Calculated properties

Within r2SCAN+rVV10, monoclinic Ag2 Ga1 I1 Se2 (space group Cc) is found to have a volume per atom of 27.7 Å3/atom.

tetragonal F2 Sn1 (space group P-42_1m) was studied in r²SCAN, where its crystal density equals 3.90 g cm⁻³ and its E_coh per atom equals 4.06 eV/atom. Experimentally, F2 Sn1 (C2/c) has a cohesive energy of 3.81 eV per atom (heats of formation). Experimentally, F2 Sn1 (monoclinic, C2/c) has a density of 4.87 g/cm³ (293 K).

Within r²SCAN, orthorhombic Ca1 Ga1 Pd1 (space group Pnma) is found to have a crystal density of 5.96 g cm⁻³, an energy above the convex hull of competing phases of -3 meV/atom, an E_coh per atom of 3.78 eV/atom and a N(E_F) of 0.57 per eV per atom.

Within HSE06+D3, monoclinic Ge1 I4 Sn1 (space group P2/m) is found to have a formation energy from the elements of -0.42 eV/atom.

Within r²SCAN, monoclinic Bi1 In1 Na2 S4 (space group P2/c) is found to have a crystal density of 4.65 g cm⁻³, an energy above the convex hull of competing phases of 55 meV/atom and an E_coh per atom of 3.27 eV/atom.

Within r²SCAN, trigonal Ba1 Cu2 K1 P2 (space group P-3m1) is found to have a volume per atom of 23.0 Å3/atom.

Within r2SCAN+rVV10, K2CaSnCl6 (space group Fm-3m) is found to have a net spin moment of 0.00 μB per atom.

WAlB MAB phase was studied in r²SCAN, where its −ε′/ε″ (450 nm) equals 0.00, its optical reflectivity at a wavelength of 450 nm equals 45 % and its difference in %R between polarizations (λ = 450 nm) equals 10 points.

Within r2SCAN+rVV10, rhombohedral Ba1 Ge2 Li2 Mg2 (space group R-3m) is found to have a net spin moment of 0.00 μB per atom.

rhombohedral Cd2 La1 O6 Sb1 (space group R3) was studied in HSE06, where its computed direct gap E_g^dir equals 3.33 eV, its crystal density equals 7.14 g cm⁻³ and its energy above the convex hull of competing phases equals 55 meV/atom.

Within r²SCAN, orthorhombic Cl4 Mg5 Na4 Se5 (space group Pmn2_1) is found to have an e_33,max of 0.63 C m⁻², a maximum longitudinal piezoelectric coefficient d_33 of 28.2 pC/N, a highest longitudinal piezoelectric g constant of 344.0 mV m/N, a largest shear component of the piezoelectric tensor d_ij of 34.1 pC/N, a piezoelectric d coefficient for hydrostatic loading of 6.7 pC/N and a largest squared coupling factor of the longitudinal thickness mode of 14.0 %.

K2PtC2 (space group P-3m1) was studied in r²SCAN, where its dimensionless Fröhlich parameter α (electrons) equals 1.35, its binding energy of the large electron polaron equals 24.2 meV, its Fröhlich polaron coupling constant α_h of valence-band holes equals 2.95, its large-polaron binding energy E_p (holes) equals 58.1 meV, its mean LO-phonon energy E_LO equals 17 meV and its electronic dielectric constant used for the polaron calculation equals 6.89.

TlMgCl3 (space group Pm-3m) was studied in PBEsol, where its crystal density equals 4.63 g cm⁻³.

InTiNbN4 (space group Cmc21) was studied in r²SCAN, where its net spin moment equals 0.00 μB per atom.

rhombohedral Co1 Li1 Nb1 Se4 (space group R3m) was studied in PBEsol, where its net spin moment equals 0.00 μB per atom.

Within r2SCAN+rVV10, hexagonal Ba6 N2 Sn1 Te1 (space group P-6m2) is found to have a formation energy from the elements of -1.08 eV/atom.